Computed values

gas-phase dissociative electron attachment e⁻ + SiPh(OMe)2 → SiPh(OMe) + OCH3⁻ by PBE0-D3(BJ)//ωB97X-D3(BJ) (remark: not checked against measurements) => 0 K thermochemical threshold energy 1.82 eV